{"compound": "SrLaCuGaO₅", "space_group": "Cm", "method": "r2SCAN meta-GGA", "c_v at 298 K [J g⁻¹ K⁻¹]": 0.420}
{"compound": "buetschliite (K₂Ca(CO₃)₂)", "method": "r2SCAN meta-GGA", "dimensionless Fröhlich coupling strength for electrons": 4.06, "stabilisation energy of the electron polaron [meV]": 215, "conduction-band polaron mass [mₑ]": 2.1, "hole Fröhlich parameter α_h": 7.57, "effective LO phonon energy ħω_LO [meV]": 51}
{"compound": "tellurite (tellurium dioxide)", "method": "r2SCAN+rVV10", "mean force-constant self-term for Te [N/m]": 392, "mean force-constant self-term for O [N/m]": 190}
{"compound": "Ba₅O(PO₄)₃", "space_group": "P6₃/m", "method": "r2SCAN meta-GGA", "Ba root mean square displacement (1D RMSD) at 298 K [Å]": 0.098, "P root mean square displacement (1D RMSD) at 298 K [Å]": 0.083, "O root mean square displacement (1D RMSD) at 298 K [Å]": 0.139}